{"compound": "monolayer In2Se3 with the α-In2Se3-type structure", "system": "in a form with sixfold metals and the middle anion off-centre, on its own relaxed lattice", "method": "LDA", "remark": "not checked against measurements", "total-energy difference E − E(polar) [meV per 5-atom cell]": -44.20}